Computed values

Q: What does HSE06 hybrid DFT give for TaRh [P4/mmm] (remark: without LO-TO splitting)?
A: The ω$_{max}$(Γ) is 198 cm-1.